DFT results

Formula	Space group	Functional	Result
Ba₂Rh₃IrSb₄	P4̄m2, No. 115	HSE06	calculated energy band gap 0.00 eV
ordered Hf₂.₅Ti₀.₅In₂	P4/mmm, No. 123	r2SCAN	Ti-site V_zz -1.75 ×10²¹ V/m²; EFG asymmetry parameter η at the Ti site 0.00; abs(C_Q) for Ti 10.4 MHz; Ti NQR frequency ν_NQR (highest line) 2.24 MHz
AgGaAl4	P21/m	r2SCAN	silver 4d density of states at the Fermi energy per eV per silver atom 0.080; gallium 4s density of states at the Fermi energy per eV per gallium atom 0.14; gallium 4p density of states at the Fermi energy per eV per gallium atom 0.24; aluminum 3p density of states at the Fermi energy per eV per aluminum atom 0.24
PaTeClO₆	Imma, No. 74	r2SCAN	mean Bader basin volume V_Bader of Pa 16.5 Å^3; mean Bader basin volume V_Bader of Te 8.4 Å^3; mean Bader basin volume V_Bader of Cl 30.3 Å^3; mean Bader basin volume V_Bader of O 15.8 Å^3
CaYMn₂O₆	Pmn2₁, No. 31	r2SCAN+U	Ca-site V_zz -2.15 ×10²¹ V/m²; EFG asymmetry parameter η at the Ca site 0.34; abs(C_Q) for Ca 2.12 MHz; Ca NQR frequency ν_NQR (highest line) 0.450 MHz; Y-site V_zz -6.53 ×10²¹ V/m²; EFG asymmetry parameter η at the Y site 0.08
Pd3Pt2Ag	P4/mmm	r2SCAN	bulk modulus 189 GPa
RaFeTeO₆	P312, No. 149	HSE06	maximum absolute local magnetic moment on Fe (atomic-sphere integration) 3.39 μ_B; maximum absolute local magnetic moment on O (atomic-sphere integration) 0.11 μ_B
Ba2Ag3In4Ge	P-4m2	r2SCAN	resistivity–mean free path product along the worst axis 38.5 ×10⁻¹⁶ Ω m²
CaPtBi₂	P4/nmm, No. 129	r2SCAN+rVV10	resistivity–mean free path product along the worst axis 51.9 ×10⁻¹⁶ Ω m²
PdSeS	P3m1, No. 156	r2SCAN+rVV10	absorption cross section per particle volume (C_abs/V) for a small sphere immersed in water, 400 to 700 nm 13 μm²/μm³; absorption cross section per particle volume (C_abs/V) for a small sphere immersed in water, 700 to 1350 nm 3.9 μm²/μm³
NaThCoH₆	F4̄3m, No. 216	r2SCAN	E_f -0.42 eV/atom
Co₂PdPtSi₂	P4mm, No. 99	r2SCAN	local magnetic moment on Co 0.27 μ_B
Pd2Au3Ga2	C2/m	r2SCAN	N(E_F) 0.29 per eV per atom
Ca4Pt3Bi8	P-4m2	r2SCAN+rVV10	Pt 5d orbital occupancy per atom 9.2; centre of gravity of the occupied Pt 5d states with respect to the Fermi energy -3.33 eV; Bi 6s orbital occupancy per atom 1.9; centre of gravity of the occupied Bi 6s states with respect to the Fermi energy -11.01 eV; Bi 6p orbital occupancy per atom 3.6; centre of gravity of the occupied Bi 6p states with respect to the Fermi energy -2.66 eV
CsHfCl14	P1	r2SCAN+rVV10	total spin moment (SOC included) 1.00 μB per formula unit
Cr₃Al	Fm3̄m, No. 225	r2SCAN	mean Bader effective charge Q_B of Cr -0.14 e; mean Bader effective charge Q_B of Al 0.42 e